Calculated properties

## α-AlF3(01-12) with one extra AlF3 formula unit, reaction Al* + THF(g) → Al(THF)* at the added Al atom (originally bonded to 5 F), 1.92 nm^2 surface supercell
ωB97M-V//r2SCAN+rVV10 results
remark: not checked against measurements; a state may be metastable
reaction energy for uptake of the ligand: -1.18 eV

## ScF3(100) at its sixfold site, reaction Sc(HCOO)* + F* + HCOOH(g) → Sc(HCOO)2* + HF(g) at a top Sc atom (originally bonded to 6 F), 1.62 nm² cell
ωB97M-V//r2SCAN+rVV10 results
remark: not checked against measurements
reaction energy for uptake of the ligand: -0.19 eV

## GaF3 in amorphous form, reaction Ga* + F* + HCOOH(g) → Ga(HCOO)* + HF(g) at a top Ga atom (originally bonded to 5 F), 1.39 nm^2 surface supercell
HSE06-D3(BJ)//r2SCAN+rVV10 results
remark: not checked against measurements; one site of one small amorphous model
reaction energy for uptake of the ligand: -0.40 eV

## LiF (100) surface, reaction Li* + THF(g) → Li(THF)* at a top Li atom (originally bonded to 5 F), 1.18 nm^2 surface supercell
rev-vdW-DF2//r2SCAN+rVV10 results
remark: not checked against measurements
reaction energy for uptake of the ligand: -0.46 eV

## fluorinated α-Al2O3(0001) with 10.2×10¹⁴ F/cm², reaction Al(NMe2)* + F* + Ga(NMe2)3(g) → Al(NMe2)2* + GaF(NMe2)2(g) at a top Al atom (originally bonded to 3 F and 3 O), restructured surface, 1.37 nm² supercell
ωB97M-V//r2SCAN+rVV10 results
remark: not checked against measurements; the surface has many rebuilt forms, and lower ones may exist
reaction energy for uptake of the ligand: -0.59 eV

## MnCl2 (10-14) surface, reaction Mn* + Cl* + CH3SH(g) → Mn(SCH3)* + HCl(g) at a top Mn atom (originally bonded to 5 Cl), 1.58 nm^2 surface supercell
rev-vdW-DF2//r2SCAN+rVV10 results
remark: not checked against measurements
reaction energy for uptake of the ligand: 0.28 eV

## NiCl2(10-14) with a single NiCl2 unit added, reaction NiH* + Cl* + H2(g) → NiH2* + HCl(g) at the added Ni atom (originally bonded to 4 Cl), 1.44 nm^2 surface supercell
r2SCAN+rVV10 results
remark: not checked against measurements; a state may be metastable; another spin state is close in energy
reaction energy for uptake of the ligand: 0.86 eV

## HfF4(100) with a single HfF4 unit added, reaction Hf(OCH3)3* + F* + CH3OH(g) → Hf(OCH3)4* + HF(g) at the added Hf atom (originally bonded to 6 F), 1.52 nm^2 surface supercell
rev-vdW-DF2//r2SCAN+rVV10 results
remark: not checked against measurements
reaction energy for uptake of the ligand: 0.53 eV

## fluorinated (-111) surface of monoclinic HfO2 with 18.3 F atoms per nm², reaction Hf(NMe2)3* + F* + Ga(NMe2)3(g) → Hf(NMe2)4* + GaF(NMe2)2(g) at a top Hf atom (originally bonded to 6 F; already out on the surface, 6.3 Å from its lattice site), restructured surface, 1.31 nm² supercell
RPBE//r2SCAN+rVV10 results
remark: not checked against measurements; includes a rearrangement of the surface; the surface has many rebuilt forms, and lower ones may exist; the surface is metastable, as it has a lower form
reaction energy for uptake of the ligand: 2.05 eV

## CuCl (110) surface, reaction Cu* + en(g) → Cu(en)* (en = ethylenediamine) at a top Cu atom (originally bonded to 3 Cl), 1.60 nm^2 surface supercell
rev-vdW-DF2//r2SCAN+rVV10 results
remark: not checked against measurements; the whole slab distorted, so it may not be the real surface
reaction energy for uptake of the ligand: -1.67 eV

## bare bixbyite Y2O3(111), reaction Y* + CH3SH(g) → Y(SCH3)* + H* (on O) at a top Y atom (originally bonded to 5 O), 1.94 nm² cell
HSE06-D3(BJ)//r2SCAN+rVV10 results
remark: not checked against measurements; a state may be metastable
reaction energy for uptake of the ligand: -2.16 eV

## CoCl2(10-14) with a single CoCl2 unit added, reaction Co* + Cl* + H2(g) → CoH* + HCl(g) at the added Co atom (originally bonded to 4 Cl), 1.49 nm^2 surface supercell
rev-vdW-DF2//r2SCAN+rVV10 results
remark: not checked against measurements; its electronic state is in doubt
reaction energy for uptake of the ligand: 0.86 eV

## FeF3(01-12) at its fivefold site, reaction Fe* + F* + HCl(g) → FeCl* + HF(g) at a top Fe atom (originally bonded to 5 F), 1.33 nm² cell
RPBE//r2SCAN+rVV10 results
remark: not checked against measurements; a state may be metastable
reaction energy for uptake of the ligand: 0.24 eV